Calculated properties

DFT-LDA predicts that Ga_Au in AuHf₄GeN₂ (#187) (1-in-4 replacement) (remark: doubtful) has an electronic DOS in a window of about ±0.4 eV centered on the Fermi energy of 0.393 states/eV per atom.
AM05 gives MoW₆(100) surface (#69) (7.9-Å-thick slab) an electronic DOS in a window of about ±0.2 eV centered on the Fermi energy of 0.865 states/eV per atom.
r2SCAN+SOC gives neutral Vac_Sn (next to 2 Ag, 1 Au and 3 Pd) in Sn₄AgAuPd₂ (#10) (32-atom simulation cell) an electronic DOS in a window of about ±0.4 eV centered on the Fermi energy of 0.398 states/eV per atom.
HSE06 hybrid DFT predicts that Ag₃Au₂La₃(10-10) surface (#189) (6.4-Å-thick slab) has a work function φ of 3.0 eV.
vdW-DF3-opt1 predicts that Zn₅Cu₆Ge(001) surface (#10) (12.7-Å-thick slab) has a work function φ of 4.9 eV.
HISS gives the (100) surface of SrYSe2F (P4/nmm) (4.1 Å film) (remark: doubtful: it includes the strain energy of another functional's geometry) a surface energy γ of 0.5 J m-2.
r2SCAN meta-GGA predicts that IrRuMnNb (#216) has an electronic DOS in a window of about ±0.4 eV centered on the Fermi energy of 0.259 states/eV per atom, a spin polarisation near the Fermi level of 28.02 % and a largest atomic spin magnetic moment of 4.052 Bohr magnetons.
r2SCAN meta-GGA predicts that BaTeSe₂ (#15) has a harmonic average of the effective mass of holes over crystal directions of 0.741 m_e, a Voigt–Reuss–Hill shear modulus of 8.99 GPa, a Hill Young's modulus EH of 22.64 GPa, a Poisson's ratio νH in the Hill approximation of 0.259 and a longitudinal sound speed in the polycrystalline material of 2.313 km/s.
r2SCAN meta-GGA predicts that Na₅HCl₃F (#8) has a ΔHf of -1.9 eV atom⁻¹.
r2SCAN+rVV10 gives Zn₂Ta₃N(001) surface (#213) (6.9-Å-thick slab) a surface energy γ of 3.2 J m-2.
r2SCAN meta-GGA predicts that Li_Ti (12-fold site) in Ti₅Se₄ (#87) (1-in-15 replacement) has a ΔE_sub of 0.5 eV.
vdW-DF-cx gives neutral Vac_Mg (site 1 of 4) in NiMg₇O₈ (#123) (32-atom simulation cell) a net spin magnetic moment per cell of 0.068 Bohr magnetons and a largest atomic spin magnetic moment of 0.080 Bohr magnetons.
r2SCAN+SOC gives HfIn₂Cl₂Br₄(001) surface (#12) (11.9-Å-thick slab) an electron affinity of 3.6 eV.
DFT (PBEsol) gives As substituting for Te (next to 1 Au and 2 Sb) in BaAuSbTe3 (P21/m) (1 in 12) a ΔE_sub of 0.7 eV.
HSE06 hybrid DFT gives Nb substituting for Hf in Hf3ZrC2 (R-3m) (1 in 12) an electronic DOS in a window of about ±0.4 eV centered on the Fermi energy of 0.453 states/eV per atom.
DFT (PBEsol) predicts that La3YSn4 (Cm) has a ΔHf of -0.8 eV atom⁻¹.